Hf2VTiO8 (Pmm2) | SevenNet-l3i5 (machine-learned potential) | lowest optical phonon at the zone centre (negative if imaginary): -144.1 cm⁻¹
yttrium oxide (R-3c, #167) | PET-MAD-S 1.6 (machine-learned potential) | lowest optical phonon at the zone centre (negative if imaginary): 155.6 cm⁻¹
Cd1 Pb1 S1 Se1 (P3m1, #156) | PET-OMat-S (machine-learned potential) | lowest optical phonon at the zone centre (negative if imaginary): 24.68 cm⁻¹
CuPt-ordered In0.5Ga0.5Sb, (0001) plane strained biaxially by +1.5%, remaining dimensions unchanged | r2SCAN meta-GGA | lowest optical phonon at the zone centre (negative if imaginary): 40.08 cm⁻¹
zinc-blende ZnS (F-43m, #216), (001) plane strained biaxially by +1%, remaining dimensions unchanged | GGA-PBEsol | lowest optical phonon at the zone centre (negative if imaginary): 271.4 cm⁻¹
Hf1 O8 Ti1 Zr2 (C222, #21), under uniaxial strain of +0.8% in the [001] direction | PET-OMat-S (machine-learned potential) | lowest optical phonon at the zone centre (negative if imaginary): 100.6 cm⁻¹
InAl2P2Sb (P3m1), on the lattice of InAl2P2As | GGA-PBEsol | lowest optical phonon at the zone centre (negative if imaginary): 32.83 cm⁻¹
CGeSi4 (P3m1) | PET-MAD-S 1.6 (machine-learned potential) | lowest optical phonon at the zone centre (negative if imaginary): 94.11 cm⁻¹
Al3 As1 P1 Sb1 (P3m1, #156), under uniaxial strain of -2% in the [11-20] direction | GGA-PBE | lowest optical phonon at the zone centre (negative if imaginary): 53.22 cm⁻¹
hcp Sn (P63/mmc) | GGA-PBE | lowest optical phonon at the zone centre (negative if imaginary): 20.29 cm⁻¹
Ba1 Ca1 O6 Sn2 (Imm2, #44) | MACE-MPA-0 (machine-learned potential) | lowest optical phonon at the zone centre (negative if imaginary): -87.00 cm⁻¹
rutile tin dioxide (P42/mnm, #136), +1.2% equibiaxial strain in (001) | PET-OMat-S+D3(BJ) (machine-learned potential) | lowest optical phonon at the zone centre (negative if imaginary): -81.37 cm⁻¹
Al2 As1 Bi1 (P3m1, #156), same cell size and shape as Al2AsSb | GGA-PBE | lowest optical phonon at the zone centre (negative if imaginary): 37.79 cm⁻¹
Ge1 Pd1 Ru3 Si3 (Pm, #6) | SevenNet-l3i5 (machine-learned potential) | lowest optical phonon at the zone centre (negative if imaginary): 82.23 cm⁻¹
Pd2 Ti1 Zn1 (Fm-3m, #225) | GGA-PBEsol | lowest optical phonon at the zone centre (negative if imaginary): 114.9 cm⁻¹
Al2 As3 Ga1 (Imm2, #44), P = 1.5 GPa | GGA-PBEsol | lowest optical phonon at the zone centre (negative if imaginary): 79.07 cm⁻¹ | mean electronic relative permittivity: 10.55 | long-wavelength refractive index (mean over directions): 3.248
Ba1 Ca1 Hf2 O6 (P4/mmm, #123), same cell size and shape as BaPbHf2O6 | GGA-PBE | lowest optical phonon at the zone centre (negative if imaginary): -128.6 cm⁻¹
ordered Mg0.5Zn0.5O (Pmc21, #26), under uniaxial strain of -2% in the [100] direction | rigid-ion Morse (force field) | lowest optical phonon at the zone centre (negative if imaginary): 90.30 cm⁻¹
boron nitride, isolated sheet, +0.8% equibiaxial in-plane strain | PW91 | lowest optical phonon at the zone centre (negative if imaginary): 811.1 cm⁻¹
Ga4 O10 Si1 Sn1 (Amm2, #38), same cell size and shape as Al4SnSiO10 | SevenNet-0+D3(BJ) (machine-learned potential) | lowest optical phonon at the zone centre (negative if imaginary): -61.28 cm⁻¹
In1 N3 Sc2 (Immm, #71) | SevenNet-0+D3(BJ) (machine-learned potential) | lowest optical phonon at the zone centre (negative if imaginary): 154.9 cm⁻¹
ordered Sc0.5In0.5N (P4/mmm, #123), -1.5% uniaxial deformation along [100], cell otherwise fixed | PET-MAD-S 1.6 (machine-learned potential) | lowest optical phonon at the zone centre (negative if imaginary): 170.8 cm⁻¹
C2 Co3 Mg2 Ni3 (P4mm, #99) | MACE-MPA-0 (machine-learned potential) | lowest optical phonon at the zone centre (negative if imaginary): 94.53 cm⁻¹
Ag2PdSn (P3m1) | PET-OMat-S (machine-learned potential) | lowest optical phonon at the zone centre (negative if imaginary): 48.01 cm⁻¹
MnFe (P4/mmm) | GGA-PBEsol (remark: doubtful) | lowest optical phonon at the zone centre (negative if imaginary): 163.6 cm⁻¹
zinc tin nitride (P3m1, #156), same cell size and shape as ZnGeN2 | GGA-PBE | lowest optical phonon at the zone centre (negative if imaginary): 63.76 cm⁻¹
Al1 Ga1 In2 N4 (P21, #4), +1.5% shear deformation between [100] and [010] | PET-MAD-S 1.6 (machine-learned potential) | lowest optical phonon at the zone centre (negative if imaginary): 104.1 cm⁻¹
ordered In0.5Ga0.5N (P3m1, #156), +2.4% shear deformation between [0001] and [1-100] | PET-OMat-S+D3(BJ) (machine-learned potential) | lowest optical phonon at the zone centre (negative if imaginary): 106.8 cm⁻¹
Cd2 S3 Se2 Zn3 (R3m, #160) | WC | lowest optical phonon at the zone centre (negative if imaginary): 24.13 cm⁻¹
BePr3PS4 (P-43m) | PET-OMat-S (machine-learned potential) | lowest optical phonon at the zone centre (negative if imaginary): 48.54 cm⁻¹
WC-type molybdenum monocarbide | BLYP | lowest optical phonon at the zone centre (negative if imaginary): 472.9 cm⁻¹
chalcopyrite MgSiN2 (I-42d), -1.2% biaxial strain in the (001) plane | CHGNet 0.3.0 (machine-learned potential) | lowest optical phonon at the zone centre (negative if imaginary): 236.1 cm⁻¹